Calculated properties

Calculations on Ti2Nb2N3 (space group I4/mmm) with r2SCAN+SOC yield a DOS near E_F (about ±0.2 eV) of 0.457 states/eV per atom. Calculations on Rh7Pt (space group Fm-3m) with DFT (LDA) yield a DOS near E_F (about ±0.2 eV) of 1.444 states/eV per atom. With r2SCAN+SOC, we obtain for IrRhIn2 (space group Pmmm) a DOS near E_F (about ±0.2 eV) of 0.306 states/eV per atom and a ⟨v_F⟩ of 6.358 10⁵ m/s. Calculations on Co3SiAl2 (space group P4/mmm) with DFT-PBEsol yield a DOS near E_F (about ±0.2 eV) of 0.490 states/eV per atom, a spin polarisation near the Fermi level of 24.18 %, a G_VRH of 106.2 GPa, an E_VRH of 271.5 GPa, an elastic stiffness coefficient c11 of 303.9 GPa and an elastic stiffness coefficient c12 of 159.0 GPa. Calculations on Pt2ZrS3Se3 (space group P3m1) (under 2 GPa pressure) with DFT (r2SCAN) yield a DOS near E_F (about ±0.2 eV) of 0.092 states/eV per atom. With DFT (r2SCAN), we obtain for Sc3NiAl5 (space group P-62m) (keeping the La3NiAl5 lattice) a DOS near E_F (about ±0.2 eV) of 0.412 states/eV per atom. Calculations on V2PtGa (space group P4/mmm) with DFT (r2SCAN) yield a DOS near E_F (about ±0.2 eV) of 0.962 states/eV per atom, a ⟨v_F⟩ of 3.346 10⁵ m/s, an isotropically averaged Drude plasma energy of 5.198 eV, a Drude plasma frequency for light polarized in the basal plane of 5.687 eV, a c-axis Drude plasma frequency of 4.048 eV and an orientationally averaged ρλ figure of merit of 7.337 10⁻¹⁶ Ω m². With DFT (r2SCAN), we obtain for MgRhZn (space group I4mm) a DOS near E_F (about ±0.2 eV) of 0.248 states/eV per atom, a ⟨v_F⟩ of 7.921 10⁵ m/s, an isotropically averaged Drude plasma energy of 5.411 eV, a Drude plasma frequency for light polarized in the basal plane of 4.808 eV, a c-axis Drude plasma frequency of 6.450 eV and an orientationally averaged ρλ figure of merit of 13.92 10⁻¹⁶ Ω m².